r²SCAN predicts that the recoil ejection of SiBr from the surface of (100) face of silicon, 2×1 reconstructed and covered with one hydrogen per dimer atom, after 5.1 hydrogen atoms per square nanometer are swapped for bromine (SiBr with 3 Si-Si bonds to the surface given a translational kick straight out along the normal, its Si starting 2.08 Å under the highest atom, in a 1.18 nm² cell at 0 K) (remark: Bader's method divides the host's own bonds unreliably) has a pre-kick Bader charge of the kicked Si of 0.58 e and a mean partial charge from Bader analysis on the silicon attached to it before momentum transfer of 0.21 e.